Compound & Space group & Method & Remark & Result & measured \\
\hline
Zr$_3$P & #62 & DFT-PBEsol & - & formation energy -0.9 eV atom⁻¹ & - \\
Ga$_2$Ti$_2$O$_7$ & #87 & DFT-r2SCAN & - & G 80 GPa; E 207 GPa & - \\
CaF$_2$(111)/GaP(111)A, fit 3 & - & r²SCAN+rVV10 with HSE06 band edges & - & band offset VBM(film) − VBM(substrate) -5.69 eV; band offset CBM(film) − CBM(substrate) 1.59 eV & - \\
NbS$_2$–1L TiS$_3$ interface & - & r²SCAN+rVV10 & - & work of separation without relaxation 0.311 J m⁻²; interlayer distance 3.29 angstrom; contact work function 6.24 eV; vacuum level shift on adding the 2D layer -0.596 eV & - \\
V$_2$MoO$_8$(010)/SnS$_2$(0001) & - & r²SCAN+rVV10 & - & separation work 0.123 J m⁻²; minimum distance across the interface d$_{min}$ 3.02 angstrom; interface dipole (ID) 0.564 eV & - \\
P63/mmc Ru(0001) on Pm-3m SrTiO3(100), fit 2 & - & r²SCAN+rVV10 with HSE06 band edges & this method failed a lab check: a barrier's change between two metals on one substrate & n-type barrier height 0.360 eV; p-type barrier height 2.98 eV & Ru on SrTiO3: Schottky barrier for electrons 1.5 eV (film, approximate, internal photoemission) \\
CaO(100)/tetragonal BaTiO$_3$(110) & - & r²SCAN+rVV10 with HSE06 band edges & - & band offset VBM(film) − VBM(substrate) 1.25 eV; band offset CBM(film) − CBM(substrate) 3.28 eV & - \\